First-principles data

3-layer WSe2 with AbA CaC AbA stacking, site order bottom to top, uppercase = anion, symmetric double-gate doping, Tel = 300 K, fixed ions / DFT-LDA (remark: not checked against measurements) / proportion of carriers residing in layer 1 from the bottom for a total sheet electron density of 1×10¹³ cm⁻² 0.24 / proportion of carriers residing in layer 2 from the bottom for a total sheet electron density of 1×10¹³ cm⁻² 0.52 / proportion of carriers residing in layer 3 from the bottom for a total sheet electron density of 1×10¹³ cm⁻² 0.24 / proportion of carriers residing in layer 1 from the bottom for a total sheet electron density of 3×10¹³ cm⁻² 0.26 / proportion of carriers residing in layer 2 from the bottom for a total sheet electron density of 3×10¹³ cm⁻² 0.47 / proportion of carriers residing in layer 3 from the bottom for a total sheet electron density of 3×10¹³ cm⁻² 0.26